DFT results

ScAsO₃ in R3m, No. 160, point defect Neᵢ×, 35-atom cell, from the pure elements by rSCAN (remark: doubtful: it includes the strain energy of another functional's geometry) → energy of formation 0.72 eV
Sc₂AgGa₂ in P4/mbm, No. 127, point defect V(Ga)×, 30-atom cell, from the pure elements by r2SCAN+D3(BJ) → energy of formation 2.01 eV
Hf₃NbCN₂ in Imm2, No. 44, point defect V(Hf)× (site 2 of 3), 35-atom cell, from the pure elements by BLYP (remark: doubtful: it includes the strain energy of another functional's geometry) → energy of formation 1.83 eV
CaCdI₄ in C2/m, No. 12, point defect I(Ca)×, 36-atom cell, from the pure elements by DFT (LDA) (remark: doubtful: it includes the strain energy of another functional's geometry) → energy of formation 6.10 eV
La4Zn2In in R-3m, neutral O interstitial, 28-atom cell, from the pure elements by DFT-HSE06 (remark: doubtful: it includes the strain energy of another functional's geometry) → energy of formation -4.82 eV
Y₅CS₅ in P-1, No. 2, point defect V(Y)× (site 3 of 3), 33-atom cell, from the pure elements by DFT (LDA) (remark: doubtful: it includes the strain energy of another functional's geometry) → energy of formation 5.06 eV
MgPb₃S₃Se in R3m, No. 160, point defect V(Pb)× (site 2 of 3), 32-atom cell, from the pure elements by MACE-MPA-0 (machine-learned potential) → energy of formation 1.41 eV
NaGeP in P3m1, No. 156, point defect V(Ge)×, 72-atom cell, from the pure elements by r2SCAN+D3(BJ)-ATM → energy of formation 2.71 eV
HfTi₄C₂N₃ in C2/m, No. 12, point defect V(N)× (next to 1 Hf and 5 Ti), 30-atom cell, from the pure elements by rev-vdW-DF2 (remark: doubtful: it includes the strain energy of another functional's geometry) → energy of formation 3.27 eV
Ca2Ni4CuGe3 in P-4m2, neutral Ni-on-Ge antisite (4-fold site), 30-atom cell, from the pure elements by DFT (LDA) (remark: doubtful: it includes the strain energy of another functional's geometry) → energy of formation 1.72 eV
PbBi₂S₄ in R-3m, No. 166, point defect Pb(Bi)×, 28-atom cell, from the pure elements by PET-OMat-S (machine-learned potential) (remark: doubtful: it includes the strain energy of another functional's geometry) → energy of formation 0.13 eV
BiSb₅SeTe₈ in P1, No. 1, point defect V(Te)× (site 8 of 8), 30-atom cell, from the pure elements by SCAN+rVV10 (remark: doubtful: it includes the strain energy of another functional's geometry) → energy of formation 1.82 eV
In2Al2N3P in Pm, neutral P vacancy, 32-atom cell, from the pure elements by DFT-PBEsol → energy of formation -1.04 eV
CdGa4Bi4S in Cm, neutral Bi vacancy (site 4 of 4), 30-atom cell, from the pure elements by SOGGA (remark: doubtful: it includes the strain energy of another functional's geometry) → energy of formation 2.06 eV
Mg₂RhAl₄Ge₂ in C2/m, No. 12, point defect Rh(Ge)×, 36-atom cell, from the pure elements by DFT (LDA) (remark: doubtful: it includes the strain energy of another functional's geometry) → energy of formation -1.36 eV
Zr3Nb3C2N4 in P4mm, neutral Zr vacancy (site 3 of 3), 48-atom cell, from the pure elements by SevenNet-0 (machine-learned potential) → energy of formation 3.62 eV
In2Ga3Al3N8 in Cm, neutral Al-on-Ga antisite (site 2 of 3), 32-atom cell, from the pure elements by PET-OMat-S (machine-learned potential) → energy of formation -1.84 eV
SnTe₂ in P-3m1, No. 164, point defect Te(Sn)×, 27-atom cell, Te-rich by MS2 (remark: doubtful: it includes the strain energy of another functional's geometry) → energy of formation 0.04 eV
In₃PSb₂ in P-3m1, No. 164, point defect Inᵢ×, 24-atom cell, from the pure elements by r2SCAN+SOC (remark: doubtful: it includes the strain energy of another functional's geometry) → energy of formation 1.24 eV
TaNbW₆ in P4/mmm, No. 123, point defect V(Ta)×, 32-atom cell, from the pure elements by DFT-r2SCAN → energy of formation 4.65 eV
Cd₃B₂O₆ in P-1, No. 2, point defect V(O)× (site 3 of 6), 44-atom cell, from the pure elements by MACE-MPA-0 (machine-learned potential) → energy of formation 4.27 eV
Al4As3Sb in Amm2, neutral Sb vacancy, 48-atom cell, from the pure elements by optB88-vdW (remark: doubtful: it includes the strain energy of another functional's geometry) → energy of formation 2.25 eV
InAlPSb in P3m1, No. 156, point defect V(In)×, 36-atom cell, from the pure elements by r2SCAN+SOC (remark: doubtful: it includes the strain energy of another functional's geometry) → energy of formation 1.01 eV
MgPb₃S₄ in R-3m, No. 166, point defect Mg(S)× (next to 3 Mg and 3 Pb), 32-atom cell, from the pure elements by DFT-PBEsol → energy of formation 3.27 eV
Ga₆P₄AsSb in Pm, No. 6, point defect Sb(P)× (site 1 of 4), 24-atom cell, from the pure elements by PET-MAD-S 1.6+D3(BJ) (machine-learned potential) → energy of formation 1.00 eV
Cu₇Zn₂ in P-62m, No. 189, point defect Zn(Cu)× (13-fold site), 27-atom cell, Zn-rich by DFT-PBEsol → energy of formation -0.13 eV
LaTl₂BiSe₄ in P2/m, No. 10, point defect V(Bi)×, 32-atom cell, from the pure elements by DFT-r2SCAN → energy of formation 3.09 eV
SrAl₆HfO₁₂ in C2, No. 5, point defect V(O)× (site 2 of 6), 40-atom cell, from the pure elements by DFT-PBEsol → energy of formation 5.95 eV
ScTi2InC in P4/mmm, neutral C vacancy, 30-atom cell, from the pure elements by DFT-PBEsol → energy of formation 2.83 eV
Ba₂CN₂Br₂ in C2/m, No. 12, point defect Brᵢ×, 28-atom cell, from the pure elements by DFT (LDA) (remark: doubtful: it includes the strain energy of another functional's geometry) → energy of formation 0.07 eV
SnGe₃SeTe₃ in Cm, No. 8, point defect V(Te)× (next to 4 Ge and 2 Sn), 48-atom cell, from the pure elements by DFT-r2SCAN → energy of formation 2.15 eV
Ge5Si11 in Cm, neutral Si vacancy (site 3 of 11), 32-atom cell, Ge-rich by DFT-r2SCAN (remark: doubtful: a label or description may not fit the structure that was computed) → energy of formation 2.87 eV